DFT results

r²SCAN-D4//PBE0-D3(BJ) gives the gas-phase reaction WOCl4 + H2 → W(O)HCl3 + HCl (remark: not checked against measurements) a reaction enthalpy change, ΔH_rxn (298 K) of 77.4 kJ mol⁻¹.

rev-vdW-DF2//PBE0-D3(BJ) gives the gas-phase reaction SiBr2I2 → SiBr2I + I a molar enthalpy of reaction at 298 K of 260.9 kJ mol⁻¹.

ωB97M-V//PBE0-D3(BJ) predicts that the gas-phase reaction Hf(NEtMe)(OMe)3 → HfH(OMe)3 + MeN=CHMe (remark: not checked against measurements) has a reaction enthalpy change, ΔH_rxn (298 K) of 164.3 kJ mol⁻¹, a G(products) − G(reactants) at 298 K and 1 bar of 117 kJ mol⁻¹, a G(products) − G(reactants) at 500 K and 1 bar of 81 kJ mol⁻¹ and a G(products) − G(reactants) at 700 K and 1 bar of 45 kJ mol⁻¹.

ωB97M(2)//PBE0-D3(BJ) gives the gas-phase reaction Ti(vinyl)(OMe)3 → TiH(OMe)3 + C2H2 (remark: not checked against measurements) a reaction enthalpy change, ΔH_rxn (298 K) of 172.0 kJ mol⁻¹.

CCSD(T)//PBE0-D3(BJ) predicts that the gas-phase reaction Mg(EtCp)2 + H2O → Mg(EtCp)(OH) + EtCpH (remark: not checked against measurements) has a reaction enthalpy change, ΔH_rxn (298 K) of 34.8 kJ mol⁻¹.

PBE0-D3(BJ)//ωB97X-D3(BJ) gives the bimolecular gas-phase addition step Si2H6 + WO2Cl2 → WO(SiH3O)(SiH3)Cl2 (remark: not checked against measurements) an enthalpy change from reactants to products at 298 K of -64.5 kJ mol⁻¹.

optB88-vdW//PBE0-D3(BJ) gives the gas-phase reaction SiH3OH → SiH2OH + H (remark: not checked against measurements) a molar enthalpy of reaction at 298 K of 374.6 kJ mol⁻¹.

ωB97M-V//PBE0-D3(BJ) gives the gas-phase reaction Al(iPr-amd)Cl2 → Al(CH3)Cl2 + CH3CH(CH3)NCNCH(CH3)CH3 (iPr-amd: N,N'-diisopropylacetamidinate) (remark: not checked against measurements) a molar enthalpy of reaction at 298 K of 286.2 kJ mol⁻¹.